At the level of a mean-field microkinetic model on rev-vdW-DF2 (worse than guessing on published processes), thermal atomic layer deposition of TiN from Ti(C6H6)2 followed by (CH3)3CNH2 on the mixed N/Ti-terminated TiN(100) surface (doses: 10 Pa for 2 s then 100 Pa for 10 s, with 5 s purges) (remark: this model missed its lab check; the model lacks some of a nitride's states, so a lack of growth may be false; growth from the precursor alone may be false; the model has no sink for the precursor's carbon, so any that stays limits growth; the precursor may go on decomposing, so the real window may end far lower; the film may be impure) shows a T_min of the ALD window (scan range 50–400 °C) of 375 °C.

According to a mean-field microkinetic model on rev-vdW-DF2 (worse than guessing on published processes), thermal ALD of ruthenium on Ru(10-11) with RuCp(CO)2Et as the precursor and H2O as the co-reactant (doses: 10 Pa for 2 s then 100 Pa for 10 s, with 5 s purges) (remark: this model missed its lab check; the model has no sink for the precursor's carbon, so any that stays limits growth; rests on which adsorbates are assumed to crowd each other; the precursor may go on decomposing, so the real window may end far lower; the film may be impure) has a T_min of the ALD window (scan range 50–400 °C) of 275 °C.

According to a mean-field microkinetic model on rev-vdW-DF2 (worse than guessing on published processes), the Ir(C2H4)2(acac)/purge/N2H4/purge cycle for thermal ALD of Ir on Ir(100) (doses: 10 Pa for 2 s then 100 Pa for 10 s, with 5 s purges, acac: acetylacetonate) (remark: this model missed its lab check; the precursor already loosens a ligand as it lands; the model has no sink for the precursor's carbon, so any that stays limits growth; saturation is unsure, as dense layers rebuild the surface; rests on which adsorbates are assumed to crowd each other; the precursor may go on decomposing, so the real window may end far lower; the film may be impure) has a T_min of the ALD window (scan range 50–400 °C) of 325 °C.